First-principles data

gas-phase dissociative electron attachment e⁻ + InH(OMe)2 → In(OMe)2⁻ + H by ωB97M-V//ωB97X-D3(BJ) (remark: not checked against measurements) => thermochemical threshold energy at 0 K 0.34 eV
HgTaS2 (R-3m, no. 166), DFT-r2SCAN optimised crystal structure by LAK + Boltzmann transport with a constant relaxation time (remark: the same calculation in r2SCAN missed its lab check on Hall coefficients for a constant mean free path; without dispersion, so weakly bound layers or chains may lie too far apart; the lattice has imaginary phonons at 295 K in one or more functionals; so anisotropic that a polycrystal's value can lie far from the mean) => ordinary weak-field Hall coefficient at 295 K (negative if electron-like) (field along a) -2.25 ×10⁻¹⁰ m³/C, ordinary weak-field Hall coefficient at 295 K (negative if electron-like) (field along c) -2.84 ×10⁻¹⁰ m³/C, ordinary weak-field Hall coefficient at 295 K (negative if electron-like) (averaged over directions) -2.44 ×10⁻¹⁰ m³/C
monoclinic HfO2 (P21/c), Cu on Hf's site, net spin 1 μB at charge 0 and 2 μB at charge -1, in a metastable form at charge -1 by r²SCAN (remark: the same atoms are lower as another defect; a lower electronic state was found; such energies were too low in their lab check) => vertical emission energy if radiative (electron capture at charge 0) 2.65 eV
reaction Ru(cymene)(tmm)(g) + 28/3 HCHO(g) → Ru(s) + 7 C2H2(g) + 28/3 CO(g) + 37/3 H2(g), cymene: p-cymene, tmm: trimethylenemethane by ωB97M(2) with measured sublimation enthalpies (remark: the same calculation in ωB97M-V missed its lab check) => reaction enthalpy at 298 K 15.86 eV